Relaxed structures from a DFT study of Re on W's site at the ⟨100⟩ edge dislocation in W (Im-3m)

They can include metastable forms and reference structures, such as a clean host or a free molecule. Learned potentials proposed many of the starting structures, and made any amorphous part.

The defect in the dipole's cell (ReW587), relaxed in PBEsol with the first 380 atoms held:
588
Lattice="33.445 0 0 0.0809 31.2054 2.2307 0 0 8.9226" pbc="T T T"
W 2.45 0.112 2.232
W 15.821 0.064 2.232
W 5.795 0.27 2.232
W 12.425 0.322 2.232
W 9.115 0.389 2.233
W 24.232 1.835 2.231
W 20.968 1.888 2.232
W 27.504 1.912 2.231
W 30.802 2.045 2.232
W 17.658 2.068 2.232
W 0.664 2.185 2.232
W 3.999 2.333 2.232
W 14.274 2.309 2.232
W 7.396 2.539 2.232
W 10.779 2.627 2.232
W 22.636 4.068 2.231
W 25.859 4.076 2.231
W 19.402 4.161 2.232
W 29.096 4.163 2.231
W 16.137 4.323 2.232
W 32.348 4.284 2.231
W 2.171 4.414 2.232
W 12.809 4.541 2.233
W 5.481 4.56 2.232
W 8.957 4.834 2.232
W 21.084 6.326 2.231
W 24.266 6.288 2.231
W 27.449 6.329 2.231
W 17.896 6.437 2.232
W 30.641 6.422 2.231
W 0.392 6.541 2.232
W 14.69 6.59 2.232
W 3.595 6.667 2.232
W 11.393 6.681 2.233
W 6.807 6.814 2.232
W 22.718 8.534 2.231
W 25.854 8.534 2.232
W 19.59 8.608 2.232
W 28.993 8.598 2.231
W 16.487 8.743 2.232
W 32.126 8.707 2.232
W 1.792 8.837 2.232
W 13.454 8.913 2.232
W 4.85 8.987 2.232
W 7.802 9.185 2.233
W 10.563 9.183 2.232
W 21.205 10.814 2.231
W 24.3 10.77 2.231
W 27.401 10.803 2.231
W 18.135 10.932 2.232
W 30.495 10.9 2.231
W 0.12 11.032 2.232
W 15.109 11.109 2.232
W 3.159 11.185 2.232
W 12.132 11.34 2.232
W 6.156 11.366 2.233
W 9.147 11.52 2.232
W 31.969 13.237 2.232
W 1.557 13.392 2.232
W 13.679 13.516 2.232
W 4.576 13.559 2.232
W 7.603 13.698 2.233
W 10.657 13.694 2.232
W 33.437 15.603 2.232
W 3.022 15.76 2.233
W 6.063 15.893 2.233
W 9.124 15.944 2.233
W 12.184 15.875 2.233
W 1.46 17.969 2.232
W 4.512 18.101 2.233
W 7.584 18.179 2.233
W 10.661 18.172 2.233
W 2.935 20.306 2.233
W 6.028 20.403 2.233
W 9.13 20.437 2.233
W 1.303 22.499 2.233
W 4.436 22.608 2.233
W 7.576 22.673 2.232
W 10.712 22.672 2.233
W 2.789 24.784 2.233
W 5.981 24.877 2.233
W 9.164 24.918 2.233
W 1.082 26.922 2.233
W 4.334 27.044 2.233
W 7.571 27.131 2.233
W 10.794 27.138 2.233
W 32.765 29.021 2.232
W 2.628 29.161 2.232
W 5.926 29.295 2.233
W 12.462 29.318 2.232
W 9.198 29.371 2.233
W 30.98 31.095 2.232
W 0.782 0.036 4.463
W 4.119 0.189 4.463
W 14.101 0.205 4.463
W 7.46 0.346 4.463
W 10.766 0.388 4.463
W 22.601 1.844 4.462
W 25.863 1.861 4.462
W 19.317 1.969 4.462
W 29.15 1.976 4.462
W 32.454 2.115 4.462
W 15.971 2.182 4.463
W 2.324 2.257 4.463
W 5.684 2.424 4.463
W 12.457 2.529 4.462
W 9.075 2.605 4.463
W 21.022 4.102 4.462
W 24.245 4.059 4.462
W 27.475 4.113 4.462
W 17.77 4.238 4.462
W 30.719 4.221 4.462
W 0.532 4.348 4.462
W 14.488 4.428 4.463
W 3.808 4.481 4.462
W 7.179 4.674 4.463
W 10.594 4.912 4.462
W 22.674 6.297 4.462
W 25.855 6.3 4.462
W 19.489 6.374 4.462
W 29.042 6.37 4.462
W 16.29 6.512 4.463
W 32.237 6.48 4.462
W 1.988 6.603 4.462
W 5.187 6.731 4.463
W 13.061 6.655 4.463
W 8.479 6.904 4.462
W 24.284 8.525 4.462
W 21.151 8.563 4.462
W 27.423 8.559 4.462
W 30.56 8.65 4.462
W 18.032 8.67 4.462
W 0.24 8.77 4.463
W 14.951 8.826 4.463
W 3.329 8.908 4.463
W 11.968 9.009 4.462
W 6.335 9.067 4.464
W 9.197 9.36 4.463
W 22.75 10.782 4.462
W 25.85 10.777 4.462
W 28.95 10.845 4.462
W 19.666 10.865 4.462
W 16.614 11.014 4.463
W 32.033 10.962 4.462
W 1.644 11.107 4.463
W 13.614 11.212 4.463
W 4.661 11.273 4.463
W 7.637 11.475 4.463
W 10.658 11.481 4.463
W 30.446 13.166 4.462
W 0.043 13.313 4.463
W 15.179 13.408 4.463
W 3.068 13.475 4.463
W 6.085 13.639 4.463
W 12.176 13.619 4.463
W 9.13 13.722 4.463
W 31.923 15.524 4.463
W 1.507 15.683 4.463
W 4.54 15.831 4.463
W 13.7 15.797 4.463
W 7.59 15.933 4.464
W 10.656 15.926 4.463
W 33.387 17.894 4.463
W 2.984 18.04 4.463
W 12.194 18.133 4.463
W 6.046 18.15 4.464
W 9.123 18.187 4.464
W 1.396 20.244 4.463
W 4.48 20.361 4.463
W 7.579 20.429 4.463
W 10.68 20.424 4.464
W 2.869 22.557 4.463
W 6.007 22.647 4.463
W 9.146 22.681 4.463
W 1.193 24.726 4.463
W 4.387 24.836 4.464
W 7.574 24.906 4.463
W 10.756 24.91 4.463
W 32.898 26.858 4.463
W 2.711 26.986 4.463
W 5.955 27.093 4.463
W 9.185 27.148 4.463
W 12.408 27.104 4.463
W 0.975 29.091 4.463
W 4.28 29.231 4.463
W 14.113 29.237 4.463
W 7.566 29.345 4.463
W 10.829 29.363 4.463
W 29.31 31.017 4.463
W 32.647 31.17 4.463
W 2.45 0.112 6.693
W 15.821 0.064 6.694
W 5.795 0.27 6.694
W 12.425 0.322 6.694
W 9.115 0.389 6.694
W 24.232 1.835 6.693
W 20.968 1.888 6.693
W 27.504 1.912 6.693
W 30.802 2.045 6.693
W 17.658 2.068 6.693
W 0.664 2.185 6.693
W 3.999 2.333 6.693
W 14.274 2.309 6.694
W 7.396 2.539 6.694
W 10.779 2.627 6.694
W 22.636 4.068 6.693
W 25.859 4.076 6.693
W 19.402 4.161 6.693
W 29.096 4.163 6.693
W 16.137 4.323 6.693
W 32.348 4.284 6.693
W 2.171 4.414 6.693
W 12.809 4.541 6.694
W 5.481 4.56 6.694
W 8.957 4.834 6.694
W 21.084 6.326 6.693
W 24.266 6.288 6.693
W 27.449 6.329 6.693
W 17.896 6.437 6.693
W 30.641 6.422 6.693
W 0.392 6.541 6.693
W 14.69 6.59 6.693
W 3.595 6.667 6.693
W 11.393 6.681 6.694
W 6.807 6.814 6.693
W 22.718 8.534 6.693
W 25.854 8.534 6.693
W 19.59 8.608 6.693
W 28.993 8.598 6.693
W 16.487 8.743 6.693
W 32.126 8.707 6.693
W 1.792 8.837 6.693
W 13.454 8.913 6.693
W 4.85 8.987 6.694
W 7.802 9.185 6.694
W 10.563 9.183 6.694
W 21.205 10.814 6.693
W 24.3 10.77 6.692
W 27.401 10.803 6.693
W 18.135 10.932 6.693
W 30.495 10.9 6.693
W 0.12 11.032 6.693
W 15.109 11.109 6.693
W 3.159 11.185 6.693
W 12.132 11.34 6.693
W 6.156 11.366 6.694
W 9.147 11.52 6.694
W 31.969 13.237 6.693
W 1.557 13.392 6.693
W 13.679 13.516 6.694
W 4.576 13.559 6.694
W 7.603 13.698 6.694
W 10.657 13.694 6.694
W 33.437 15.603 6.694
W 3.022 15.76 6.694
W 6.063 15.893 6.694
W 9.124 15.944 6.694
W 12.184 15.875 6.694
W 1.46 17.969 6.694
W 4.512 18.101 6.694
W 7.584 18.179 6.694
W 10.661 18.172 6.694
W 2.935 20.306 6.694
W 6.028 20.403 6.694
W 9.13 20.437 6.694
W 1.303 22.499 6.694
W 4.436 22.608 6.694
W 7.576 22.673 6.694
W 10.712 22.672 6.694
W 2.789 24.784 6.694
W 5.981 24.877 6.694
W 9.164 24.918 6.694
W 1.082 26.922 6.694
W 4.334 27.044 6.694
W 7.571 27.131 6.694
W 10.794 27.138 6.694
W 32.765 29.021 6.693
W 2.628 29.161 6.694
W 5.926 29.295 6.694
W 12.462 29.318 6.694
W 9.198 29.371 6.694
W 30.98 31.095 6.693
W 0.782 0.036 8.924
W 4.119 0.189 8.924
W 14.101 0.205 8.925
W 7.46 0.346 8.925
W 10.766 0.388 8.925
W 22.601 1.844 8.924
W 25.863 1.861 8.924
W 19.317 1.969 8.924
W 29.15 1.976 8.924
W 32.454 2.115 8.924
W 15.971 2.182 8.924
W 2.324 2.257 8.924
W 5.684 2.424 8.925
W 12.457 2.529 8.924
W 9.075 2.605 8.925
W 21.022 4.102 8.924
W 24.245 4.059 8.924
W 27.475 4.113 8.924
W 17.77 4.238 8.924
W 30.719 4.221 8.924
W 0.532 4.348 8.924
W 14.488 4.428 8.925
W 3.808 4.481 8.924
W 7.179 4.674 8.924
W 10.594 4.912 8.924
W 22.674 6.297 8.924
W 25.855 6.3 8.924
W 19.489 6.374 8.924
W 29.042 6.37 8.923
W 16.29 6.512 8.924
W 32.237 6.48 8.924
W 1.988 6.603 8.924
W 5.187 6.731 8.925
W 13.061 6.655 8.925
W 8.479 6.904 8.924
W 24.284 8.525 8.924
W 21.151 8.563 8.924
W 27.423 8.559 8.924
W 30.56 8.65 8.924
W 18.032 8.67 8.924
W 0.24 8.77 8.924
W 14.951 8.826 8.924
W 3.329 8.908 8.924
W 11.968 9.009 8.924
W 6.335 9.067 8.925
W 9.196 9.36 8.925
W 22.75 10.782 8.924
W 25.85 10.777 8.924
W 28.95 10.845 8.924
W 19.666 10.865 8.924
W 16.614 11.014 8.925
W 32.033 10.962 8.924
W 1.644 11.107 8.925
W 13.614 11.212 8.924
W 4.661 11.273 8.925
W 7.637 11.475 8.925
W 10.658 11.481 8.925
W 30.446 13.166 8.924
W 0.043 13.313 8.925
W 15.179 13.408 8.924
W 3.068 13.475 8.924
W 6.085 13.639 8.925
W 12.176 13.619 8.925
W 9.13 13.722 8.925
W 31.923 15.524 8.924
W 1.507 15.683 8.924
W 4.54 15.831 8.924
W 13.7 15.797 8.924
W 7.59 15.933 8.924
W 10.656 15.926 8.924
W 33.387 17.894 8.923
W 2.984 18.04 8.924
W 12.194 18.133 8.924
W 6.046 18.15 8.924
W 9.123 18.187 8.924
W 1.396 20.244 8.924
W 4.48 20.361 8.924
W 7.579 20.429 8.924
W 10.68 20.424 8.924
W 2.869 22.557 8.924
W 6.007 22.647 8.924
W 9.146 22.681 8.924
W 1.193 24.726 8.924
W 4.387 24.836 8.924
W 7.574 24.906 8.924
W 10.756 24.91 8.924
W 32.898 26.858 8.924
W 2.711 26.986 8.924
W 5.955 27.093 8.924
W 9.185 27.148 8.924
W 12.408 27.104 8.924
W 0.975 29.091 8.924
W 4.28 29.231 8.924
W 14.113 29.237 8.924
W 7.566 29.345 8.924
W 10.829 29.363 8.924
W 29.31 31.017 8.923
W 32.647 31.17 8.924
W 22.77 13.034 2.231
W 25.846 13.028 2.231
W 19.71 13.133 2.232
W 28.917 13.106 2.231
W 16.682 13.303 2.232
W 21.246 15.329 2.231
W 24.307 15.263 2.231
W 27.367 15.316 2.231
W 30.407 15.448 2.232
W 18.22 15.502 2.232
W 15.21 15.702 2.232
W 22.773 17.511 2.231
W 25.827 17.511 2.231
W 19.746 17.681 2.231
W 28.852 17.652 2.231
W 31.871 17.816 2.232
W 16.744 17.901 2.232
W 13.719 18.072 2.232
W 24.281 19.686 2.231
W 21.293 19.855 2.232
W 27.265 19.851 2.231
W 30.266 20.024 2.232
W 18.321 20.094 2.232
W 33.308 20.175 2.232
W 15.295 20.276 2.232
W 12.224 20.393 2.232
Re 22.828 21.962 2.231
W 25.601 22.037 2.231
W 28.568 22.223 2.232
W 19.974 22.287 2.232
W 31.634 22.37 2.232
W 16.945 22.463 2.232
W 13.84 22.599 2.232
W 26.618 24.396 2.232
W 22.07 24.454 2.231
W 29.833 24.54 2.232
W 18.747 24.615 2.232
W 33.037 24.666 2.232
W 15.536 24.77 2.232
W 12.346 24.881 2.232
W 24.449 26.368 2.231
W 20.656 26.639 2.231
W 27.95 26.647 2.232
W 31.258 26.792 2.232
W 17.302 26.881 2.232
W 14.03 27.046 2.232
W 22.653 28.581 2.232
W 26.03 28.666 2.231
W 19.176 28.887 2.232
W 29.431 28.875 2.232
W 15.776 29.137 2.232
W 24.315 30.819 2.231
W 21.005 30.885 2.232
W 27.634 30.936 2.231
W 17.613 31.139 2.232
W 24.212 21.868 4.447
W 24.308 13.02 4.462
W 21.236 13.072 4.462
W 27.384 13.058 4.462
W 18.192 13.211 4.462
W 22.774 15.281 4.462
W 25.84 15.275 4.462
W 19.729 15.406 4.463
W 28.889 15.377 4.462
W 16.714 15.602 4.462
W 24.299 17.488 4.462
W 21.252 17.585 4.461
W 27.342 17.573 4.462
W 30.36 17.735 4.462
W 18.249 17.797 4.463
W 15.237 17.995 4.463
W 22.771 19.72 4.464
W 25.785 19.744 4.461
W 28.763 19.938 4.462
W 19.815 19.99 4.461
W 31.783 20.101 4.462
W 16.815 20.192 4.462
W 13.763 20.342 4.463
W 27.082 22.145 4.461
W 21.458 22.19 4.463
W 30.096 22.3 4.463
W 18.48 22.379 4.464
W 33.188 22.437 4.463
W 15.399 22.537 4.463
W 12.28 22.644 4.463
W 24.964 24.315 4.475
W 20.377 24.541 4.459
W 28.242 24.477 4.461
W 31.441 24.603 4.463
W 17.144 24.695 4.462
W 13.942 24.834 4.462
W 22.824 26.299 4.464
W 26.256 26.538 4.462
W 29.622 26.726 4.462
W 18.954 26.775 4.46
W 15.664 26.968 4.463
W 24.353 28.601 4.461
W 20.972 28.678 4.462
W 27.748 28.785 4.462
W 17.466 29.022 4.461
W 31.106 28.951 4.462
W 22.663 30.82 4.462
W 25.969 30.861 4.462
W 19.329 31.001 4.462
W 22.77 13.034 6.693
W 25.846 13.028 6.693
W 19.71 13.133 6.693
W 28.918 13.106 6.692
W 16.683 13.304 6.693
W 21.246 15.331 6.693
W 24.306 15.264 6.693
W 27.366 15.317 6.692
W 30.407 15.448 6.693
W 18.219 15.503 6.693
W 15.209 15.702 6.693
W 22.773 17.514 6.693
W 25.825 17.514 6.692
W 19.75 17.688 6.693
W 28.851 17.651 6.693
W 31.871 17.816 6.693
W 16.746 17.901 6.693
W 13.719 18.073 6.693
W 24.281 19.697 6.693
W 27.268 19.847 6.692
W 21.293 19.862 6.693
W 30.267 20.024 6.693
W 18.318 20.095 6.693
W 33.308 20.175 6.693
W 15.294 20.275 6.693
W 12.225 20.393 6.694
W 22.859 22.01 6.693
W 25.619 22.031 6.692
W 28.575 22.222 6.693
W 19.969 22.291 6.693
W 31.636 22.37 6.693
W 16.94 22.464 6.693
W 13.839 22.599 6.694
W 26.624 24.398 6.693
W 22.04 24.511 6.692
W 29.834 24.54 6.693
W 18.742 24.617 6.693
W 33.037 24.666 6.693
W 15.536 24.77 6.693
W 12.346 24.881 6.694
W 24.458 26.377 6.693
W 27.952 26.649 6.693
W 20.629 26.657 6.693
W 31.258 26.793 6.693
W 17.299 26.883 6.693
W 14.029 27.046 6.693
W 22.65 28.582 6.693
W 26.032 28.667 6.693
W 19.162 28.895 6.693
W 29.432 28.875 6.693
W 15.775 29.137 6.693
W 24.315 30.818 6.693
W 21.004 30.885 6.693
W 27.634 30.937 6.693
W 17.61 31.141 6.693
W 24.308 13.02 8.923
W 21.236 13.073 8.923
W 27.384 13.058 8.923
W 18.192 13.211 8.924
W 22.774 15.281 8.923
W 25.84 15.275 8.923
W 19.729 15.406 8.923
W 28.889 15.377 8.923
W 16.714 15.602 8.924
W 24.299 17.488 8.924
W 21.252 17.585 8.925
W 27.342 17.573 8.923
W 30.36 17.735 8.924
W 18.249 17.797 8.923
W 15.237 17.995 8.924
W 22.771 19.72 8.922
W 25.785 19.744 8.924
W 28.763 19.938 8.924
W 19.815 19.99 8.925
W 31.783 20.101 8.924
W 16.815 20.192 8.924
W 13.763 20.342 8.924
W 24.212 21.867 8.938
W 27.082 22.146 8.924
W 21.458 22.191 8.923
W 30.096 22.3 8.924
W 18.48 22.379 8.922
W 33.188 22.437 8.924
W 15.399 22.537 8.924
W 12.279 22.644 8.925
W 24.964 24.315 8.912
W 20.377 24.541 8.926
W 28.242 24.477 8.924
W 31.441 24.603 8.924
W 17.144 24.695 8.924
W 13.942 24.834 8.924
W 22.824 26.299 8.924
W 26.256 26.538 8.924
W 29.622 26.727 8.924
W 18.954 26.775 8.925
W 15.664 26.968 8.924
W 24.353 28.601 8.924
W 20.972 28.678 8.925
W 27.748 28.785 8.924
W 17.466 29.022 8.925
W 31.106 28.951 8.924
W 22.663 30.82 8.923
W 25.969 30.861 8.924
W 19.329 31.001 8.924
